First-principles data

At the MACE-MPA-0 (machine-learned potential) level, LaRhSi<sub>3</sub>(100) (space group I4mm, no. 107) (8.5-Å-thick slab) shows a surface energy of 1.12 J/m2.